| Crystal | Symmetry | System | Method | Remark | Result |
|---|---|---|---|---|---|
| orthorhombic LaInO3 | Pnma | - | HSE06 | - | theoretical Eg^dir 4.31 eV |
| tetragonal zinc beryllium telluride (ZnBeTe₂) | No. 115 | spin-unpolarized | HSEsol | - | volume 24.8 Å³/atom |
| monoclinic MoSmO₄Cl | No. 12 | - | r²SCAN+rVV10 | - | volume 17.9 Å³/atom |
| monoclinic In-Sn-Bi compound In₅Sn₂Bi₅ | No. 12 | (311) surface | r²SCAN+rVV10 | perhaps lowered by a distortion | surface energy 0.48 J/m2 |